Computed values

According to WC, the indium aluminum antimonide In2AlSb3 in Cm, No. 8 has a density of states within about 0.2 eV of the Fermi level of 0.409 states/eV per atom.